Calculated properties

| compound | system | functional | remark | result |
|---|---|---|---|---|
| amorphous Si3N4, surface groups: 4.3 NH2/nm² + 4.3 NH/nm² | ZrCl4 adsorbed, A = 1.16 nm² per cell | r2SCAN+rVV10 | not checked against measurements; one patch of a glass that a learned potential made; the slab has a lower form | molecular E_ads, negative for exothermic adsorption -2.08 eV |
| bare monoclinic HfO2(001) | surface Hf atom (bonded to 4 O, and to O of the adsorbate; 0.8 Å below the adsorbate-free surface's top heavy atom) beside intact adsorbed acetylacetone (enol), coverage 0.95 per nm² | r2SCAN ΔSCF on r2SCAN+rVV10 geometries | its lab check passed, but had no case like this; the surface is metastable, as it has a lower form; at best metastable, as a reacted form is lower; a bond of the surface opens; less sure for a transition metal in a compound | Hf 4f7/2 chemical shift referenced to the substrate's own Hf 4f7/2 line -0.25 eV; initial-state contribution to the substrate-referenced hafnium 4f7/2 binding-energy shift -0.44 eV; final-state component of the Hf 4f7/2 CLS (referenced to the substrate line) 0.19 eV |